Calculations on Hg4Se3S in P-43m with PBEsol0 (remark: doubtful: it includes the strain energy of another functional's geometry) yield a HgS–HgSe mixing energy (F-43m endmembers as reference) of 3.331 meV atom⁻¹.
With PBEsol, we obtain for Hg4SeS3 in P-43m a HgS–HgSe mixing energy (F-43m endmembers as reference) of 3.811 meV atom⁻¹.